Simulation summary

formula & space group & system & method & result \\
\hline
rhombohedral AlSiSe3 & R-3 & - & r2SCAN & ion-clamped dielectric constant (r²SCAN) 6.99 \\
monoclinic S4P2F12 & C2/m & compare: mixture & PBE against the same mixture & formation energy from competing phases (GGA-PBE) 6 meV per atom \\
orthorhombic YbRb2F4 & Cmce & - & r2SCAN & magnetic moment 0.02 μB/atom \\
orthorhombic Cs2PoF6 & Cmcm & - & HSE06 & magnetic moment 0.00 μB/atom \\
rhombohedral MoWMg6O12 & R-3 & - & r2SCAN & volume 10.9 Å^3/atom \\
cubic Nb4H7 & P-43m & - & r2SCAN & bulk elastic modulus 188 GPa \\
chalcopyrite AlCuTe2 & - & - & r2SCAN+rVV10 & magnetic moment 0.00 μB/atom \\
monoclinic VFeOF5 & P21 & - & PBE & E_form -2.46 eV atom⁻¹ \\